Computed values

We ran PBEsol on the band of the Si-O stretch of OH bonded to Si (2 modes per cell) at the reacting site after the step O-HfCl3* + NH3 → O-HfCl2(NH2)* + HCl (earlier: HfCl4 binds at O-H and loses Cl as HCl) on α-cristobalite SiO2(101) with a single-silanol density of 4.9 nm⁻² (lateral cell size 1.6 nm²) (remark: another conformer than in r2SCAN+rVV10; the product may have lower forms) and found that its ⟨d⟩ of the stretching bonds is 1.619 angstrom.